First-principles data

LaAg4Zn4In4 in I4/mcm by r²SCAN -> formation energy -0.19 eV atom⁻¹
TiCdCu2Se4 in I-42m by HSE -> formation energy -0.72 eV atom⁻¹
NbMg2N3 in Cmcm, without spin polarization by r²SCAN -> formation energy -1.23 eV atom⁻¹
GaBa3N3 in Pnma by HSEsol -> formation energy -0.57 eV atom⁻¹
ZnSiSbAs in Cc by HSE -> formation energy -0.14 eV atom⁻¹
TlAsSe2 in Cc by r2SCAN+rVV10 -> formation energy -0.27 eV atom⁻¹
Yb3BaO4 in R-3m by r²SCAN -> formation energy -3.03 eV atom⁻¹
Hf2CN in P6_3/mmc by r²SCAN -> formation energy -1.55 eV atom⁻¹
Cu2SbTeSe2 in Imm2 by r²SCAN -> formation energy -0.11 eV atom⁻¹
Al7Sb9 in F-43m by r2SCAN+rVV10 -> formation energy -0.11 eV atom⁻¹
GaMn3BaKAs4 in P2 by r²SCAN -> formation energy -0.77 eV atom⁻¹
BaCe2O2Te2 in I4/mmm by r²SCAN -> formation energy -2.85 eV atom⁻¹
AuMg2Ag3Ge2Te8 in P-4 by r2SCAN+rVV10 -> formation energy -0.27 eV atom⁻¹
Nb3HfC3N in P4/mmm by r²SCAN -> formation energy -0.96 eV atom⁻¹
BaMgNi2O6 in R-3 by r²SCAN -> formation energy -1.84 eV atom⁻¹
NbLi6Te4I3 in R3 by r²SCAN -> formation energy -1.03 eV atom⁻¹